Simulation summary

Calculations on a surface Al atom (bonded to 3 O and F, and to F of the adsorbate; 3.0 Å below the adsorbate-free surface's top heavy atom) beside reacted HF (split into F (on Al) and H (on O)) on am-Al2O3 with a surface F concentration of 7.2 at./nm² (coverage 0.90 per nm²) with PBEsol ΔSCF on r2SCAN+rVV10 geometries (remark: its lab check passed, but had no case like this; one small patch, and a learned potential made the glass; the surface is metastable, as it has a lower form; other products may be lower) yield an Al 2p3/2 chemical shift referenced to the substrate's own Al 2p3/2 line of 0.36 eV.